Calculated properties

Q: What does PBEsol give for NaLiS (space group F$\bar{4}$3m, no. 216)?
A: The E$_{form}$ is -1.14 eV/atom.

Q: What does LDA give for SiBiSe3 (space group P-31m)?
A: The calculated bandgap energy is 0.37 eV.